Computed values

- Mo4AlS8 [I-4m2], (001) surface, 4.8 Å film: DFT (PBEsol) surface formation energy 0.56 J/m2
- LiLuTe2 [R-3m], (11-20) surface, 10.5 Å film: vdW-DF2 (remark: doubtful: it includes the strain energy of another functional's geometry) surface formation energy 0.58 J/m2
- Mg1 Pd2 Zn1 [P4/mmm], (110)-oriented surface, film 4.2 angstroms in thickness: DFT (LDA) (remark: doubtful: it includes the strain energy of another functional's geometry) surface formation energy 1.71 J/m2
- Ba1 In2 Ir1 [Cmcm], (001)-oriented surface, film 16.1 angstroms in thickness: MACE-MPA-0 (machine-learned potential) surface formation energy 0.66 J/m2